Simulation summary

According to r²SCAN+rVV10, monoclinic Li₄MnSn₂Se₇ in Cc has an electron DOS effective mass of 0.61 m_0, a N_c at 300 K of 1.2e+19 cm^-3, an energy offset of the next same-spin conduction band of 0.19 eV, a m_h* of 2.8 m_0, a hole DOS mass m_dh of 3.0 m_0 and a VB effective density of states at 300 K of 1.3e+20 cm^-3.
According to r²SCAN+U, monoclinic CsCoF₃ in C2/m has an electron DOS effective mass of 28 m_0, a N_c at 300 K of 3.8e+21 cm^-3, an energy offset of the next same-spin conduction band of 0.01 eV, a hole DOS mass m_dh of 22 m_0, a VB effective density of states at 300 K of 2.5e+21 cm^-3 and a VB1–VB2 splitting in the spin channel of the VBM of 0.05 eV.
According to r²SCAN+U+rVV10, monoclinic Fe₂(C₂O₄)(HPO₄)₂·4H₂O in P2₁/c has an electron DOS effective mass of 31 m_0, a N_c at 300 K of 4.4e+21 cm^-3, an energy offset of the next same-spin conduction band of 0.00 eV, a m_h* of 9.5 m_0, a hole DOS mass m_dh of 10 m_0 and a VB effective density of states at 300 K of 8.3e+20 cm^-3.
At the r²SCAN level, tetragonal HfSnO₄ in I4̄m2 shows an electron DOS effective mass of 0.44 m_0, a N_c at 300 K of 7.4e+18 cm^-3, a ΔE to next CB of 1.70 eV, a m_h* of 3.7 m_0, a hole DOS mass m_dh of 4.5 m_0 and a VB effective density of states at 300 K of 2.4e+20 cm^-3.
According to r²SCAN, hexagonal K₃YSi₂O₇ in P6₃/mmc has an electron DOS effective mass of 0.61 m_0, a N_c at 300 K of 1.2e+19 cm^-3, a ΔE to next CB of 0.44 eV, a m_h* of 2.2 m_0, a hole DOS mass m_dh of 3.8 m_0 and a VB effective density of states at 300 K of 1.9e+20 cm^-3.
According to r²SCAN+rVV10, C20H6F8N6O6 in P-1 has an electron DOS effective mass of 6.9 m_0, a N_c at 300 K of 4.5e+20 cm^-3, a ΔE to next CB of 0.01 eV, a hole DOS mass m_dh of 17 m_0, a VB effective density of states at 300 K of 1.7e+21 cm^-3 and an energy offset between the first and second valence bands of 0.03 eV.
According to r²SCAN, orthorhombic NaScB₁₄ in Imma has an electron DOS effective mass of 0.41 m_0, a N_c at 300 K of 6.5e+18 cm^-3, a ΔE to next CB of 0.79 eV, a m_h* of 0.74 m_0, a hole DOS mass m_dh of 1.1 m_0 and a VB effective density of states at 300 K of 3e+19 cm^-3.
According to r²SCAN, rhombohedral Ba₇Nb(BO₃)₆ in R3̄ has an electron DOS effective mass of 17 m_0, a N_c at 300 K of 1.8e+21 cm^-3, an energy offset of the next same-spin conduction band of 0.00 eV, an exchange splitting between the conduction band minima of the two spin channels of 0.39 eV, a hole DOS mass m_dh of 15 m_0 and a VB effective density of states at 300 K of 1.4e+21 cm^-3.
According to r²SCAN, rhombohedral Rb₄Ac₃PuO₈ in R3̄m has an electron DOS effective mass of 0.30 m_0, a N_c at 300 K of 4.1e+18 cm^-3, an energy offset of the next same-spin conduction band of 0.13 eV, an exchange splitting between the conduction band minima of the two spin channels of 0.07 eV, a hole DOS mass m_dh of 10 m_0 and a VB effective density of states at 300 K of 8.3e+20 cm^-3.
At the r²SCAN+rVV10 level, C20H36N4O4P2S4 in P-1 shows an electron DOS effective mass of 2.4 m_0, a N_c at 300 K of 9.4e+19 cm^-3, a ΔE to next CB of 0.83 eV, a m_h* of 5.6 m_0, a hole DOS mass m_dh of 5.1 m_0 and a VB effective density of states at 300 K of 2.9e+20 cm^-3.
At the r²SCAN+U level, orthorhombic GdFeO₃ in Pnma shows an electron DOS effective mass of 4.5 m_0, a N_c at 300 K of 2.4e+20 cm^-3, an energy offset of the next same-spin conduction band of 0.00 eV, a m_h* of 2.2 m_0, a hole DOS mass m_dh of 2.7 m_0 and a VB effective density of states at 300 K of 1.1e+20 cm^-3.
At the r²SCAN+U level, monoclinic Ca₂CrVO₆ in P2₁/c shows an electron DOS effective mass of 2.3 m_0, a N_c at 300 K of 8.6e+19 cm^-3, an energy offset of the next same-spin conduction band of 0.17 eV, a m_h* of 3.9 m_0, a hole DOS mass m_dh of 5.1 m_0 and a VB effective density of states at 300 K of 2.9e+20 cm^-3.
According to r²SCAN+U, SrMg30MnO32 in P4/mmm has an electron DOS effective mass of 0.24 m_0, a N_c at 300 K of 2.9e+18 cm^-3, an energy offset of the next same-spin conduction band of 1.10 eV, an exchange splitting between the conduction band minima of the two spin channels of 0.07 eV, a m_h* of 38 m_0 and a hole DOS mass m_dh of 8.2 m_0.
At the r²SCAN level, rhombohedral Rb₂AgPu₃O₁₂ in R3̄m shows an electron DOS effective mass of 3.5 m_0, a N_c at 300 K of 1.6e+20 cm^-3, an energy offset of the next same-spin conduction band of 0.18 eV, an exchange splitting between the conduction band minima of the two spin channels of 0.03 eV, a m_h* of 14 m_0 and a hole DOS mass m_dh of 15 m_0.
At the r²SCAN level, monoclinic Rb₂Li₂RhO₄ in C2/m shows an electron DOS effective mass of 2.5 m_0, a N_c at 300 K of 1e+20 cm^-3, an energy offset of the next same-spin conduction band of 1.77 eV, an exchange splitting between the conduction band minima of the two spin channels of 1.30 eV, a m_h* of 3.4 m_0 and a hole DOS mass m_dh of 4.5 m_0.
According to r²SCAN+U, triclinic RbMn(CO₃)₂ in P1̄ has an electron DOS effective mass of 14 m_0, a N_c at 300 K of 1.3e+21 cm^-3, an energy offset of the next same-spin conduction band of 2.12 eV, a m_h* of 13 m_0, a hole DOS mass m_dh of 13 m_0 and a VB effective density of states at 300 K of 1.1e+21 cm^-3.
According to r²SCAN+rVV10, orthorhombic RbKPdSe₂ in Imm2 has an electron DOS effective mass of 2.6 m_0, a N_c at 300 K of 1e+20 cm^-3, a ΔE to next CB of 2.71 eV, a m_h* of 1.6 m_0, a hole DOS mass m_dh of 6.3 m_0 and a VB effective density of states at 300 K of 4e+20 cm^-3.
At the r²SCAN+rVV10 level, monoclinic Cs₂TlPaS₄ in P2/m shows an electron DOS effective mass of 9.4 m_0, a N_c at 300 K of 7.3e+20 cm^-3, a ΔE to next CB of 0.02 eV, a m_h* of 0.81 m_0, a hole DOS mass m_dh of 1.0 m_0 and a VB effective density of states at 300 K of 2.5e+19 cm^-3.
At the r²SCAN+rVV10 level, C17H14N2O in P-1 shows an electron DOS effective mass of 5.9 m_0, a N_c at 300 K of 3.6e+20 cm^-3, a ΔE to next CB of 0.02 eV, a m_h* of 16 m_0, a hole DOS mass m_dh of 9.5 m_0 and a VB effective density of states at 300 K of 7.3e+20 cm^-3.
According to r²SCAN, monoclinic Tl₃Cd₂SbO₆ in C2/m has an electron DOS effective mass of 0.31 m_0, a N_c at 300 K of 4.4e+18 cm^-3, a ΔE to next CB of 1.73 eV, a m_h* of 0.78 m_0, a hole DOS mass m_dh of 1.5 m_0 and a VB effective density of states at 300 K of 4.7e+19 cm^-3.
At the r²SCAN+rVV10 level, monoclinic Rb₂Ge₃Br₈ in C2/m shows an electron DOS effective mass of 0.72 m_0, a N_c at 300 K of 1.5e+19 cm^-3, a ΔE to next CB of 0.75 eV, a m_h* of 4.8 m_0, a hole DOS mass m_dh of 9.1 m_0 and a VB effective density of states at 300 K of 6.9e+20 cm^-3.
According to r²SCAN+rVV10, triclinic ReClF₃ in P1̄ has an electron DOS effective mass of 15 m_0, a N_c at 300 K of 1.5e+21 cm^-3, a ΔE to next CB of 0.55 eV, a m_h* of 22 m_0, a hole DOS mass m_dh of 18 m_0 and a VB effective density of states at 300 K of 1.9e+21 cm^-3.
At the r²SCAN+rVV10 level, cubic Fr₂LiYI₆ in Fm3̄m shows an electron DOS effective mass of 3.9 m_0, a N_c at 300 K of 2e+20 cm^-3, a ΔE to next CB of 0.00 eV, a m_h* of 1.2 m_0, a hole DOS mass m_dh of 4.9 m_0 and a VB effective density of states at 300 K of 2.8e+20 cm^-3.
According to r²SCAN+rVV10, trigonal Pb₂Bi₂Se₂S₃ in P3̄m1 has an electron DOS effective mass of 0.23 m_0, a N_c at 300 K of 2.8e+18 cm^-3, a ΔE to next CB of 0.54 eV, a m_h* of 0.31 m_0, a hole DOS mass m_dh of 0.30 m_0 and a VB effective density of states at 300 K of 4.1e+18 cm^-3.